ZnIrRhTi in F-43m, #216 by DFT (r2SCAN) => C11 343 GPa, C12 175 GPa, C44 126 GPa